According to DFT-r2SCAN, LaCuAu4Ga2 in R-3m has an absorptive part of the interband relative permittivity at 0.5 eV of 56, an absorptive part of the interband relative permittivity at 0.75 eV of 48, an absorptive part of the interband relative permittivity at 1 eV of 48, an absorptive part of the interband relative permittivity at 1.25 eV of 35, an absorptive part of the interband relative permittivity at 1.5 eV of 24 and an absorptive part of the interband relative permittivity at 2 eV of 14.
According to DFT-r2SCAN, Nb2WMn in P4/mmm has an absorptive part of the interband relative permittivity at 0.5 eV of 79, an absorptive part of the interband relative permittivity at 0.75 eV of 59, an absorptive part of the interband relative permittivity at 1 eV of 55, an absorptive part of the interband relative permittivity at 1.25 eV of 46, an absorptive part of the interband relative permittivity at 1.5 eV of 42 and an absorptive part of the interband relative permittivity at 2 eV of 29.
At the DFT-r2SCAN level, Mg3Ag13 in P4mm shows an absorptive part of the interband relative permittivity at 3 eV of 4.7 and an absorptive part of the interband relative permittivity at 5 eV of 3.6.
At the DFT-r2SCAN level, Eu4Ir in I4_1/amd shows an absorptive part of the interband relative permittivity at 0.5 eV of 52, an absorptive part of the interband relative permittivity at 0.75 eV of 42, an absorptive part of the interband relative permittivity at 1 eV of 26, an absorptive part of the interband relative permittivity at 1.25 eV of 20, an absorptive part of the interband relative permittivity at 1.5 eV of 19 and an absorptive part of the interband relative permittivity at 2 eV of 11.
According to DFT-r2SCAN, ScHf2Cu4Ge4 in Immm has an absorptive part of the interband relative permittivity at 0.5 eV of 45, an absorptive part of the interband relative permittivity at 0.75 eV of 27, an absorptive part of the interband relative permittivity at 1 eV of 19, an absorptive part of the interband relative permittivity at 1.25 eV of 17, an absorptive part of the interband relative permittivity at 1.5 eV of 20 and an absorptive part of the interband relative permittivity at 2 eV of 20.
According to DFT-r2SCAN, CaCoSi3 in I4mm has an absorptive part of the interband relative permittivity at 0.5 eV of 70, an absorptive part of the interband relative permittivity at 0.75 eV of 43, an absorptive part of the interband relative permittivity at 1 eV of 31, an absorptive part of the interband relative permittivity at 1.25 eV of 40, an absorptive part of the interband relative permittivity at 1.5 eV of 26 and an absorptive part of the interband relative permittivity at 2 eV of 19.
According to DFT-r2SCAN, ThInH in Cmcm has an absorptive part of the interband relative permittivity at 0.5 eV of 48, an absorptive part of the interband relative permittivity at 0.75 eV of 46, an absorptive part of the interband relative permittivity at 1 eV of 37, an absorptive part of the interband relative permittivity at 1.25 eV of 29, an absorptive part of the interband relative permittivity at 1.5 eV of 28 and an absorptive part of the interband relative permittivity at 2 eV of 19.
According to DFT-r2SCAN, Zr5SbP2 in I4/mcm has an absorptive part of the interband relative permittivity at 0.5 eV of 53, an absorptive part of the interband relative permittivity at 0.75 eV of 48, an absorptive part of the interband relative permittivity at 1 eV of 46, an absorptive part of the interband relative permittivity at 1.25 eV of 33, an absorptive part of the interband relative permittivity at 1.5 eV of 25 and an absorptive part of the interband relative permittivity at 2 eV of 17.
At the DFT-r2SCAN level, Au6In2Ga in P-3m1 shows an absorptive part of the interband relative permittivity at 0.5 eV of 45, an absorptive part of the interband relative permittivity at 0.75 eV of 47, an absorptive part of the interband relative permittivity at 1 eV of 42, an absorptive part of the interband relative permittivity at 1.25 eV of 32, an absorptive part of the interband relative permittivity at 1.5 eV of 24 and an absorptive part of the interband relative permittivity at 2 eV of 11.
According to DFT-r2SCAN, La5Ni6Al11 in Cmmm has an absorptive part of the interband relative permittivity at 3 eV of 15 and an absorptive part of the interband relative permittivity at 5 eV of 7.8.
According to DFT-r2SCAN, Sc4AuAl3 in P4/mmm has an absorptive part of the interband relative permittivity at 3 eV of 12 and an absorptive part of the interband relative permittivity at 5 eV of 6.9.
At the DFT-r2SCAN level, Ni3Cu3Zn2B in P-62m shows an absorptive part of the interband relative permittivity at 3 eV of 11 and an absorptive part of the interband relative permittivity at 5 eV of 7.0.